With LDA, we obtain for Ta replacing Sb (TaSb) (5-fold site) in stibnite antimony(III) sulfide (1 in 16) (remark: doubtful: it includes the strain energy of another functional's geometry) a substitutional energy of -0.07 eV.

Calculations on Ga replacing Al (GaAl) in Ti₃Ir₂NiAl₃ [P6̄2m, #189] (1 in 9) with PBEsol yield a substitutional energy of 0.06 eV.

With WC, we obtain for Mg replacing Li (MgLi) in layered LiRhO₂ (1 in 13) (remark: doubtful: it includes the strain energy of another functional's geometry) a substitutional energy of 0.29 eV.

Calculations on Au replacing Ni (AuNi) in CaNi₂Cu₄ [I4/mmm, #139] (1 in 8) with r2SCAN yield a substitutional energy of -0.58 eV.

Calculations on Re substituting for Cu (site 1 of 2) in kesterite Cu2ZnGeS4 [I-4] (1 in 10) with r2SCAN yield a substitutional energy of 3.90 eV.

With r2SCAN, we obtain for Au replacing Cd (AuCd) in AgCdInSe₃ [Cm, #8] (1 in 6) (remark: doubtful) a substitutional energy of 1.95 eV.

With LDA, we obtain for Sb substituting for Te (10-fold site) in La2STe2 [Cmc21] (1 in 12) (remark: doubtful: it includes the strain energy of another functional's geometry) a substitutional energy of 1.97 eV.

Calculations on Cl replacing As (ClAs) in zincblende aluminum arsenide [F4̄3m, #216] (1 in 27) with rev-vdW-DF2 (remark: doubtful) yield a substitutional energy of 1.70 eV.

With MACE-MPA-0 (machine-learned potential), we obtain for In replacing Zn (InZn) (8-fold site) in Ca₄Zn₃Sn [R3̄m, #166] (1 in 12) a substitutional energy of -0.53 eV.

Calculations on Au replacing Mo (AuMo) in MoAl₅ [P6₃22, #182] (1 in 8) with mBEEF (remark: doubtful: it includes the strain energy of another functional's geometry) yield a substitutional energy of 1.18 eV.

With HSE06, we obtain for Al replacing Ga (AlGa) in B20 PdGa (1 in 16) a substitutional energy of -0.50 eV.

Calculations on Te replacing Mg (TeMg) in layered hexagonal MgMoN₂ (1 in 8) with HSE06 (remark: doubtful: it includes the strain energy of another functional's geometry) yield a substitutional energy of 10.23 eV.

With PBEsol, we obtain for P replacing N (PN) in TiTaN [P3m1, #156] (1 in 9) a substitutional energy of 3.33 eV.

Calculations on Cd replacing Al (CdAl) in BaCuZnAl [R3m, #160] (1 in 8) with PET-MAD-S 1.6 (machine-learned potential) yield a substitutional energy of 0.37 eV.

Calculations on As replacing P (AsP) in SrIn₂P₂ [R3̄m, #166] (1 in 14) with MACE-MPA-0 (machine-learned potential) yield a substitutional energy of 0.03 eV.

With TM, we obtain for a bismuth atom occupying an iridium lattice site in monoclinic RhIr2Te6 [#12] (1 of 12 replaced) (remark: doubtful: it includes the strain energy of another functional's geometry) a substitutional energy of 1.99 eV.

Calculations on Ga replacing Hg (GaHg) (site 1 of 2) in Hg₂GeSiAs₄ [I4̄, #82] (1 in 8) with HSE06 (remark: doubtful: it includes the strain energy of another functional's geometry) yield a substitutional energy of -0.07 eV.

Calculations on Br replacing Se (BrSe) (site 2 of 4) in HfSnS₂Se₂ [P3m1, #156] (1 in 16) with SG4 (remark: doubtful: it includes the strain energy of another functional's geometry) yield a substitutional energy of -0.36 eV.

With TM, we obtain for Se substituting for Sb (site 1 of 2) in In2AsSb [P1] (1 in 8) (remark: doubtful: it includes the strain energy of another functional's geometry) a substitutional energy of -0.41 eV.

With r2SCAN, we obtain for C substituting for P in YCo2P2 [P-3m1] (1 in 12) a substitutional energy of 2.54 eV.

With HSE06, we obtain for Mg replacing Cu (MgCu) in YCuSnS₃ [Ama2, #40] (1 in 6) a substitutional energy of -0.05 eV.

With MACE-MPA-0 (machine-learned potential), we obtain for In replacing Pb (InPb) (site 4 of 4) in Pb₇STe₆ [P1̄, #2] (1 in 14) a substitutional energy of 0.37 eV.

With PBEsol, we obtain for Te replacing Se (TeSe) in Ag₂CdSiS₂Se₂ [C2, #5] (1 in 8) a substitutional energy of 0.52 eV.

Calculations on Ta replacing Ti (TaTi) in Pb₂ZrTiO₆ (PZT 50/50) [R3m, #160] (1 in 4) with HSE06 (remark: doubtful: it includes the strain energy of another functional's geometry) yield a substitutional energy of 1.74 eV.